BaThSb2 in R-3m, #166
functional: HISS
calculated bandgap: 0.3 eV